Simulation summary

A surface O atom (bonded to H and Si, and to Al of the adsorbate; donating an H bond to O; 1.5 Å below the adsorbate-free surface's top heavy atom) beside the adsorbed product of the step O-H* + O-AlMe(OiPr)* → (O)2Al(OiPr)* + CH4 (earlier: AlMe2(OiPr) monomer binds at O-H and loses Me as CH4) on amorphous SiO$_{2}$ bearing 4.1 OH groups per square nanometer (adsorption density 0.69 nm⁻²) was studied in PBEsol ΔSCF on r2SCAN+rVV10 geometries (remark: its lab check passed, but had no case like this; one small patch, and a learned potential made the glass; the surface is metastable, as it has a lower form; the product may have lower forms), where its oxygen 1s ionisation energy referred to the adsorbate-free surface's vacuum level after calibration against a single measured line equals 539.43 eV and its O 1s CLS relative to the substrate component equals 1.26 eV.